First-principles data

formula, symmetry, case, functional, theoretical band gap [eV]
AuNiSb(110) surface, F4̄3m, 8.5 Å thick, r2SCAN+rVV10, 0.0
Hf₂ZrTiO₂, C2/m, -, hybrid DFT (HSE06), 0.0